Calculated properties

formula; symmetry; case; method; Nb site moment, m(Nb) [Bohr magnetons]
IrAl; Pm-3m, no. 221; Nb_Ir defect; optB86b-vdW on r²SCAN geometries; 0